First-principles data

## TeAsI [P3m1]
rev-vdW-DF2 results
elastic stiffness coefficient c33: 28.60 GPa
elastic stiffness coefficient c44: 11.80 GPa
ν_VRH: 0.242
reciprocal of the direction-averaged inverse hole effective mass: 0.434 m_e

## GeBr2 [P-3m1, trigonal]
BEEF-vdW results
elastic stiffness coefficient c33: 16.50 GPa
elastic stiffness coefficient c44: 3.54 GPa
ν_VRH: 0.285

## MoAu3 [R-3m, rhombohedral]
HSE results
elastic stiffness coefficient c33: 244.8 GPa
elastic stiffness coefficient c44: 31.03 GPa
ν_VRH: 0.426
polycrystalline longitudinal elastic wave velocity vl: 3.571 km s⁻¹
vt (polycrystal): 1.282 km s⁻¹
θD^el: 169.2 K

## BaV5O8 [P4/m, tetragonal]
GGA-PBEsol results
elastic stiffness coefficient c33: 538.8 GPa
elastic stiffness coefficient c44: 122.4 GPa
ν_VRH: 0.247
polycrystalline longitudinal elastic wave velocity vl: 7.820 km s⁻¹
vt (polycrystal): 4.531 km s⁻¹
θD^el: 684.2 K

## Lu3RuGa2Zn3 [P-62m]
GGA-PBEsol results
remark: doubtful
elastic stiffness coefficient c33: 115.8 GPa
ν_VRH: 0.321
vt (polycrystal): 1.962 km s⁻¹
θD^el: 249.0 K

## Sc2PAs [R-3m, rhombohedral]
r²SCAN results
elastic stiffness coefficient c33: 167.3 GPa
elastic stiffness coefficient c44: 76.62 GPa
ν_VRH: 0.226
polycrystalline longitudinal elastic wave velocity vl: 6.664 km s⁻¹
vt (polycrystal): 3.964 km s⁻¹
θD^el: 483.7 K

## Mo3Ru2Ni [P-6m2, hexagonal]
r²SCAN results
elastic stiffness coefficient c33: 483.9 GPa
elastic stiffness coefficient c44: 104.8 GPa
ν_VRH: 0.333
polycrystalline longitudinal elastic wave velocity vl: 6.193 km s⁻¹
vt (polycrystal): 3.099 km s⁻¹
θD^el: 428.4 K

## Y4PdAu2Zn [R-3m, rhombohedral]
GGA-PBEsol results
elastic stiffness coefficient c33: 142.9 GPa
elastic stiffness coefficient c44: 32.56 GPa
ν_VRH: 0.331
polycrystalline longitudinal elastic wave velocity vl: 3.938 km s⁻¹
vt (polycrystal): 1.979 km s⁻¹
θD^el: 236.3 K

## Mg2OsGa3 [R-3m, rhombohedral]
GGA-PBEsol results
elastic stiffness coefficient c33: 266.4 GPa
elastic stiffness coefficient c44: 80.50 GPa
frequency of the highest optical mode at Γ in the computed cell: 313.1 1/cm
ν_VRH: 0.255
polycrystalline longitudinal elastic wave velocity vl: 5.102 km s⁻¹
vt (polycrystal): 2.925 km s⁻¹

## FrCsNaSb [P-3m1, trigonal]
r²SCAN results
elastic stiffness coefficient c33: 11.68 GPa
elastic stiffness coefficient c44: 7.94 GPa
ν_VRH: 0.250
polycrystalline longitudinal elastic wave velocity vl: 2.126 km s⁻¹
vt (polycrystal): 1.227 km s⁻¹
θD^el: 112.0 K

## Li4MnPd5 [P4/mmm, tetragonal]
GGA-PBEsol results
remark: not the ground state
elastic stiffness coefficient c33: 127.2 GPa
elastic stiffness coefficient c44: 54.25 GPa
ν_VRH: 0.323
polycrystalline longitudinal elastic wave velocity vl: 4.311 km s⁻¹
vt (polycrystal): 2.204 km s⁻¹
θD^el: 312.2 K

## ZrVCu2Sn4 [P4mm, tetragonal], using the ZrVCu2Ge4 cell parameters
GGA-PBEsol results
elastic stiffness coefficient c33: 317.7 GPa
elastic stiffness coefficient c44: 112.8 GPa
ν_VRH: 0.332
polycrystalline longitudinal elastic wave velocity vl: 6.242 km s⁻¹
vt (polycrystal): 3.131 km s⁻¹
θD^el: 424.8 K

## BAl3SbAs3 [P3m1, trigonal]
r²SCAN results
elastic stiffness coefficient c33: 186.1 GPa
elastic stiffness coefficient c44: 34.89 GPa
ν_VRH: 0.276
empirically predicted hardness HV: 5.861 GPa
polycrystalline longitudinal elastic wave velocity vl: 5.537 km s⁻¹
vt (polycrystal): 3.079 km s⁻¹

## V2MoIr9 [P4/mmm, tetragonal]
r²SCAN results
elastic stiffness coefficient c33: 594.7 GPa
elastic stiffness coefficient c44: 275.0 GPa
ν_VRH: 0.229
polycrystalline longitudinal elastic wave velocity vl: 5.902 km s⁻¹
vt (polycrystal): 3.501 km s⁻¹
θD^el: 478.6 K

## TiGeO4 [I-4, tetragonal], using the SiGeO4 cell parameters
r²SCAN results
elastic stiffness coefficient c33: 34.33 GPa
elastic stiffness coefficient c44: 4.99 GPa
ν_VRH: 0.374
polycrystalline longitudinal elastic wave velocity vl: 3.238 km s⁻¹
vt (polycrystal): 1.454 km s⁻¹
θD^el: 196.5 K

## Rh2CuAl3 [P4/mmm]
GGA-PBEsol results
elastic stiffness coefficient c33: 246.2 GPa
elastic stiffness coefficient c44: 114.3 GPa
ν_VRH: 0.282
polycrystalline longitudinal elastic wave velocity vl: 6.390 km s⁻¹
vt (polycrystal): 3.521 km s⁻¹
θD^el: 496.0 K

## KTlI2 [R-3m]
r²SCAN results
elastic stiffness coefficient c33: 18.87 GPa
elastic stiffness coefficient c44: 11.50 GPa
ν_VRH: 0.304
polycrystalline longitudinal elastic wave velocity vl: 2.209 km s⁻¹
vt (polycrystal): 1.171 km s⁻¹
θD^el: 110.0 K

## MnRh2In4 [P4/mmm, tetragonal]
GGA-PBEsol results
elastic stiffness coefficient c33: 157.4 GPa
elastic stiffness coefficient c44: 63.48 GPa
frequency of the highest optical mode at Γ in the computed cell: 221.7 1/cm
largest local magnetic moment (spin contribution): 3.260 μ_B
ν_VRH: 0.342
polycrystalline longitudinal elastic wave velocity vl: 4.352 km s⁻¹

## Ta3Ru4Zn [R-3m, rhombohedral], using the V3Ru4Zn cell parameters
r²SCAN results
elastic stiffness coefficient c33: 695.9 GPa
elastic stiffness coefficient c44: 156.0 GPa
ν_VRH: 0.330
polycrystalline longitudinal elastic wave velocity vl: 6.492 km s⁻¹
vt (polycrystal): 3.268 km s⁻¹
θD^el: 460.9 K

## VGe2 [P6_222, hexagonal]
r²SCAN results
elastic stiffness coefficient c33: 369.4 GPa
elastic stiffness coefficient c44: 111.6 GPa
ν_VRH: 0.192
polycrystalline longitudinal elastic wave velocity vl: 6.310 km s⁻¹
vt (polycrystal): 3.897 km s⁻¹
θD^el: 525.8 K

## CsAgC2 [P4_2/mmc, tetragonal]
r²SCAN results
elastic stiffness coefficient c33: 13.48 GPa
elastic stiffness coefficient c44: 2.24 GPa
ν_VRH: 0.309

## Hg2ZnSb2 [P3m1, trigonal]
GGA-PBEsol results
elastic stiffness coefficient c33: 78.51 GPa
elastic stiffness coefficient c44: 16.13 GPa
ν_VRH: 0.401
polycrystalline longitudinal elastic wave velocity vl: 2.704 km s⁻¹
vt (polycrystal): 1.098 km s⁻¹
θD^el: 126.4 K

## Y4PdCu2Zn [R-3m, rhombohedral]
HSE results
elastic stiffness coefficient c33: 123.1 GPa
elastic stiffness coefficient c44: 36.07 GPa
ν_VRH: 0.284
polycrystalline longitudinal elastic wave velocity vl: 4.381 km s⁻¹
vt (polycrystal): 2.407 km s⁻¹
θD^el: 285.8 K

## Ta2NbSiC4 [P3m1]
GGA-PBEsol results
elastic stiffness coefficient c33: 322.9 GPa
elastic stiffness coefficient c44: 54.45 GPa
ν_VRH: 0.343
polycrystalline longitudinal elastic wave velocity vl: 6.069 km s⁻¹
vt (polycrystal): 2.970 km s⁻¹
θD^el: 423.0 K